Simulation summary

[HSE06] TaNb2MoC2 in P3m1: N(E) within ~0.4 eV of EF = 0.284 states/eV per atom